Calculated properties

Formula & Symmetry & Case & Functional & Result & measured \\
\hline
Cs2LiAlCl6 & P-3m1 & - & r2SCAN+rVV10 & total magnetic moment per atom 0.00 Bohr magnetons per atom & - \\
Be2BaO3 (001) & Fddd & - & r2SCAN+rVV10 & surface energy γ 0.34 J/m² & - \\
HfNF & P2_13 & - & r2SCAN & total magnetic moment per atom 0.00 Bohr magnetons per atom & - \\
Heusler InCu2Sc (110) & Fm-3m & - & learned potential, on a structure that it relaxed and DFT didn't & hydrogen adatom adsorption energy Ead predicted by an ML potential on its own relaxed structure -0.74 eV; MLIP adsorption energy of CH3 (MLIP-relaxed structure) 0.23 eV; difference in adsorption energies (H minus CH3) from geometry optimisation with a machine-learned force field -0.97 eV & - \\
TiN on 1.9 nm HfO2 and 0.7 nm SiO2, cap plane with 2 Zr, oxygen plane with 3 N, contact plane with 4 Mo & - & - & our DFT code (r2SCAN) & threshold voltage 0.403 V; Qch/q 4.26 10¹²/cm²; gate effective work function 4.61 eV & - \\
W4TiAs4 (110) & I4/m & - & r2SCAN & surface energy γ 1.32 J/m² & - \\
diffused junction in Ge (N_Ga = 4×10²⁰ cm⁻³ in a 30 nm starting layer, substrate N_P = 1×10¹⁷ cm⁻³, T_anneal = 550 °C, t_anneal = 4000 s) & - & - & VASP (r2SCAN) with the Fermi model & electrically active impurity concentration at the surface 37.9 10¹⁹ cm⁻³ & - \\
PbZrF6 & Cmme & - & r2SCAN & calculated band-gap energy 5.63 eV & - \\
Cu3LuS3 & R-3 & - & r2SCAN & density 6.46 g/cm3; decomposition energy ΔEd (compound minus competing phases) 8 meV/atom; atomization energy per atom 4.53 eV/atom & Cu3LuS3 (trigonal, P-3): density 6.44 g/cm³ (direct density measurement) \\
TlSbF8 & P2_1 & - & r2SCAN+rVV10 & total magnetic moment per atom 0.00 Bohr magnetons per atom & - \\
Rb2MgSiTe4 & I-42m & - & the study of doping limits (r2SCAN, against HSE06's band edges) & E_CBM − E_pin for n-type doping 0.82 eV & - \\
H2O/LiF(001) (Na site, ε = +2%) & - & - & PBE-D3 & adsorbate–site distance 2.43 Å; change in the vacuum level -0.15 eV & - \\
CsPt2B2 & I4/mmm & (103) surface & r2SCAN+rVV10 & surface energy γ 0.57 J/m² & - \\
HgPd2Sc (111) & Fm-3m & - & r2SCAN+rVV10 & surface energy γ 1.66 J/m² & - \\
Sc4Al8H & Amm2 & - & r2SCAN & average volume per atom 16.8 Å^3/atom & - \\
ordered ThGe0.5Si1.5 (001) & Imm2 & - & r2SCAN+rVV10 & surface energy γ 0.92 J/m² & - \\